| Compound | Symmetry | System | Theory | Remark | Defect formation energy [eV] |
|---|---|---|---|---|---|
| HfZrSnSe6 | P3m1 | neutral Sn vacancy, 36-atom cell, from the pure elements | PBE+D3(BJ) | doubtful | 4.52 |
| orthorhombic Al$_{3}$Ni | Cmmm, no. 65 | neutral $\mathrm{V_{Al}}$ defect (next to 8 Al and 4 Ni), supercell of 48 atoms, under nickel-rich conditions | PBE | doubtful: it includes the strain energy of another functional's geometry | 0.55 |
| Ti2SiGe | P2/m | neutral Ti vacancy, 24-atom cell, from the pure elements | LDA | doubtful: it includes the strain energy of another functional's geometry | 2.27 |
| SiC7 | P-42m | neutral H interstitial, under +0.8% of biaxial strain in the (001) plane, 32-atom cell, C-rich | PW91 | doubtful: it includes the strain energy of another functional's geometry | 2.70 |
| CuGeAs | F-43m | neutral Cu vacancy, 24-atom cell, from the pure elements | PET-OMAD-S (machine-learned potential) | - | 0.06 |
| kyanite (Al2SiO5) | P-1 | neutral O vacancy (site 3 of 10), 32-atom cell, from the pure elements | MACE-MPA-0 (machine-learned potential) | - | 6.29 |
| Mg4CdCuO6 | P2/m | neutral O vacancy (site 4 of 4), 24-atom cell, from the pure elements | SevenNet-0 (machine-learned potential) | - | 4.58 |
| tetragonal ThSiS | I4/mmm, no. 139 | neutral $\mathrm{V_{Si}}$ defect, 30-atom cell, chemical potentials of the pure elements | PBEsol | doubtful | 1.71 |
| SnGe2Si7 | Cm | neutral Ge vacancy (next to 4 Si), 30-atom cell, from the pure elements | PBE | - | 3.08 |
| cubic PtLi$_{2}$Sb | F-43m, no. 216 | neutral $\mathrm{V_{Pt}}$ defect, 32-atom cell, chemical potentials of the pure elements | SevenNet-0 (machine-learned potential) | - | 1.06 |
| tetragonal PdK$_{2}$Cl$_{4}$ | P4/mmm, no. 123 | neutral $\mathrm{V_{K}}$ defect, (001) biaxial strain ε = +0.75%, 28-atom cell, relative to the pure elements | LDA | doubtful: it includes the strain energy of another functional's geometry | 4.70 |
| orthorhombic TiHfN | Cmmm, no. 65 | neutral $\mathrm{Ti_{Hf}}$ defect, 24-atom cell, chemical potentials of the pure elements | PBEsol | - | 0.04 |
| cubic Au$_{7}$Ag | Fm-3m, no. 225 | neutral $\mathrm{V_{Au}}$ defect (next to 12 Au), supercell of 32 atoms, under silver-rich conditions | RPBE | doubtful: it includes the strain energy of another functional's geometry | 0.02 |
| hexagonal MoWSe$_{4}$ | P-6m2, no. 187 | neutral $\mathrm{V_{Mo}}$ defect, (0001) biaxial strain ε = +0.75%, 24-atom cell, relative to the pure elements | PBE+D3(BJ) | - | 5.31 |
| trigonal YLa$_{5}$O$_{9}$ | P3m1, no. 156 | neutral $\mathrm{V_{La}}$ defect (site 5 of 5), 45-atom cell, chemical potentials of the pure elements | PBE | - | 11.83 |
| hexagonal MoTaS$_{2}$Se$_{2}$ | P-6m2, no. 187 | neutral $\mathrm{V_{Se}}$ defect, 24-atom cell, chemical potentials of the pure elements | r2SCAN+rVV10 | doubtful: it includes the strain energy of another functional's geometry | 3.14 |